Simulation summary

GeGa<sub>2</sub>Se<sub>2</sub>Te<sub>2</sub> (#119), at the lattice parameters of GeSc<sub>2</sub>Se<sub>2</sub>Te<sub>2</sub> by r²SCAN → mean density of states in a window of roughly ±0.2 eV centred on E<sub>F</sub> 0.426 states/eV per atom